{"formula": "lithium gallate (010) (β-NaFeO2 type)–platinum(001) interface", "xc": "r2SCAN+rVV10", "remark": "this method failed a lab check: a work of adhesion's change between two substrates", "work of separation (WoS) [J m-2]": 1.67, "work of adhesion (lesser of the work of separation and twice the metal surface energy) [J m-2]": 1.67, "contact angle [deg]": 109}
{"formula": "film of hexagonal molybdenum disulfide (0001) on rhombohedral aluminum fluoride (0001)", "xc": "r2SCAN+rVV10", "work of interfacial separation [J m-2]": 0.173, "closest atomic contact across the interface [Å]": 3.01, "interfacial dipole [eV]": 0.0270}
{"formula": "β-quartz-type AlPO4", "xc": "DD-RSH-CAM", "calculated lowest direct band-to-band transition energy minus band gap in DD-RSH-CAM [eV]": 0.01}
{"formula": "film of NaCl-type gadolinium antimonide (100) on hexagonal titanium(0001)", "xc": "r2SCAN+rVV10", "work of interfacial separation [J m-2]": 2.39, "closest atomic contact across the interface [Å]": 2.76, "contact potential [eV]": -0.584}
{"formula": "MgNi2Sn", "sg": "Fm-3m", "xc": "r²SCAN", "volumetric mass density [g cm⁻³]": 7.58, "signed distance to the hull of all other phases (positive above) [meV atom⁻¹]": 14, "cohesive energy [eV/atom]": 3.80, "density of states at the Fermi energy [per eV per atom]": 0.48}
{"formula": "film of hexagonal tungsten mononitride (0001) on hexagonal Ta4AlC3(0001), coincidence cell 2", "xc": "r2SCAN+rVV10", "work of interfacial separation [J m-2]": 6.19, "closest atomic contact across the interface [Å]": 2.65, "contact potential [eV]": 0.385}
{"formula": "InGaAs (In content 56.25%)/InAlAs (In content 56.25%) heterostructure grown on InP(001)", "xc": "HSE06+SOC", "conduction band step from In0.5625Ga0.4375As to In0.5625Al0.4375As [eV]": 0.456, "valence band step from In0.5625Al0.4375As to In0.5625Ga0.4375As [eV]": 0.236, "calculated Eg(In0.5625Ga0.4375As) [eV]": 0.601, "calculated Eg(In0.5625Al0.4375As) [eV]": 1.29}
{"formula": "zirconium nitride/germanium(001) metal-semiconductor junction", "xc": "r²SCAN", "interface energy E_int [J m-2]": 1.70}
{"formula": "tantalum nitride (10−11) (ε-TaN structure)–silver(001) interface", "xc": "r2SCAN+rVV10", "work of separation (WoS) [J m-2]": 1.99, "work of adhesion (lesser of the work of separation and twice the metal surface energy) [J m-2]": 1.99, "contact angle [deg]": 57.3, "interfacial separation [Å]": 1.80}
{"formula": "film of cubic tantalum nitride (100) on tetragonal Zr3GeO8(001)", "xc": "r2SCAN+rVV10", "closest atomic contact across the interface [Å]": 2.03, "interfacial dipole [eV]": -1.70}
{"formula": "Pm-3m HoMg(110) on R-3c IrF3(01-12)", "xc": "r2SCAN+rVV10 with HSE06 band edges", "remark": "this method failed a lab check: a barrier's change between two metals on one substrate; 4f levels left out", "ΦBn [eV]": 2.36, "ΦBp [eV]": 0.869}
{"formula": "rhombohedral indium monoselenide (0001)/monoclinic yttrium orthosilicate (10-1)", "xc": "r2SCAN+rVV10 with HSE06 band edges", "valence band step from Y2SiO5 to InSe [eV]": 2.03, "conduction band step from Y2SiO5 to InSe [eV]": -3.41}